AlTe (R3̄m, no. 166), carriers: electrons by PBEsol, with HSE06's band energies → μn in the basal plane of a hexagonal, trigonal or tetragonal structure 82 cm²/Vs, n-type weighted mobility μn(md*/m0)^(3/2) 160 cm²/Vs, electron momentum scattering time 25 fs, absolute value of the Seebeck coefficient S at n = 10¹⁸ cm⁻³ (n-type, same model) 480 μV K⁻¹, m*_DOS (electrons, HSE06 bands) 1.34 mₑ
Pd2Si (P-62m) by r²SCAN → rms Fermi velocity 7.44 10⁵ m/s
KNaPtTe (Pmmn) by r²SCAN → V/N 28 Å³/atom
AuSiP (R3m) by r²SCAN → V/N 20 Å³/atom